Simulation summary

At the vdW-DF-cx level, a (110) film of NiFe (thickness ≈ 10 Å, indexed as {110} in the underlying cubic cell, Co substituted for the outermost Fe) shows a computed energy gap of 0.00 eV.
At the optB88-vdW level, tetragonal Ca₂BiF [P4/nmm, No. 129] shows a ΔH_f of -2.22 eV atom⁻¹.